First-principles data

Task: estimate the r2SCAN+rVV10 result for alpha-PbO2-type germania (Pbcn).
Answer: energy of the next band above the CBM at the same k-point, relative to the CBM 3.91 eV, minimum VB1–VB2 splitting over states near the VBM 0.03 eV, minimum eigenvalue of the hole effective-mass tensor 0.89 m_0, largest principal effective mass of holes 13.03 m_0, magnitude of the exchange splitting of the valence band edge 0.00 eV and splitting between the top two valence bands at the VBM 0.15 eV

Q: What does DD-RSH-CAM with spin-orbit coupling give for kesterite-type copper zinc silicon sulfide?
A: The calculated energy band gap is 3.66 eV.
Experimentally, Cu2ZnSiS4 (orthorhombic, wurtzite-derived, Pmn21) has a band gap of 3.25 eV.

Task: estimate the r2SCAN result for Ba6La3Cu6Ta3O25 (Pmmm).
Answer: bulk modulus K 146 GPa

Task: estimate the r2SCAN result for the (0 1 0) facet of Ru2PtGa4 (Amm2).
Answer: surface formation energy 1.13 J m-2

Task: estimate the r2SCAN result for the (1 1 0) facet of chalcopyrite BeSiAs2.
Answer: valence band maximum below the vacuum level 5.44 eV

Q: What does r2SCAN give for the (0 1 0) facet of LaPtHg6 (Cmmm)?
A: The WF is 4.16 eV.

Task: estimate the r2SCAN result for SrLaCuGaO5 (Cm).
Answer: modulus of rigidity 57 GPa and modulus of elasticity in tension 147 GPa

Task: estimate the r2SCAN result for Bi4GeS8 (F-43m).
Answer: cell volume per atom 27.9 Å^3/atom